HSE06-D3(BJ)//r2SCAN+rVV10 predicts that a neutral N atom on Si's site in H-covered 3C-SiC(001)(2×1) (1.52 nm² cell) (remark: r2SCAN+rVV10 missed its lab check; includes a rearrangement of the surface; the dopant has lost some of that site's bonds) has a segregation energy from the ninth atomic layer to the third atomic layer (between the dimer rows) (negative if favourable) of 0.15 eV and a segregation energy from the ninth atomic layer to the third atomic layer (under a dimer row) (negative if favourable) of -0.80 eV.